Calculated properties

## Br-covered InP(110) at a coverage of 16.3 Br atoms/nm², starting from the clean surface, 1.47 nm² surface cell
r2SCAN+rVV10 results
remark: a lower structure may exist; a rebuilt layer, which a real surface needn't reach; from a provisional projection
mean ICOHP of the intact back bonds to P before the modification (surface In bonded to 1 Br of the added atoms): -4.34 eV
mean ICOHP of the intact back bonds to P after the modification (surface In bonded to 1 Br of the added atoms): -4.08 eV